Simulation summary

Ti4MoN4 (I4/m) | DFT-r2SCAN | number of electrons in occupied 3d states per Ti atom 2.5 | occupied Ti 3d band center relative to the Fermi level -3.55 eV | number of electrons in occupied 4d states per Mo atom 4.9 | occupied Mo 4d band center relative to the Fermi level -2.72 eV | number of electrons in occupied 2p states per N atom 4.1 | occupied N 2p band center relative to the Fermi level -5.70 eV